SiO₂ (C2) was studied in PBE+D3, where its calculated band gap equals 5.6 eV. Experimentally, SiO2 (amorphous, fused silica) has a band gap of 9.0 eV (298 K).
Within LDA, Cr₂As (P4/nmm) is found to have a largest spin moment on one atom of 0.868 μB. Experimentally, it has an ordered moment of 0.4 μB (Cu2Sb type, for Cr, site M(I)).
spinel Si₃N₄ was studied in GGA-PBEsol (remark: doubtful), where its hole mass (harmonic mean over directions) equals 0.764 m_e.
Within GGA-PBE, ordered Hf₀.₅Zr₀.₅Si (Pmc2₁) is found to have a volume of 17 Å³/atom.
ZrSe₂ (P-3m1) was studied in r²SCAN+rVV10, where its calculated band gap equals 0.6 eV. Measurements on it find a band gap of 1.1 eV (1T).
Within GGA-PBE, ordered AlTa₀.₅Nb₀.₅O₄ (Cm) ((010) in-plane biaxial strain of -2.4%) is found to have a calculated band gap of 3.7 eV.
Within MS2, AgLiTa2O6 (R3) is found to have a volume of 11 Å³/atom.
Hf₃Nb₃CrN₇ (Cm) (+1.5% biaxial (010) strain at constant perpendicular cell length) was studied in GGA-PBE, where its density of states within about 0.4 eV of the Fermi level equals 0.336 states/eV per atom.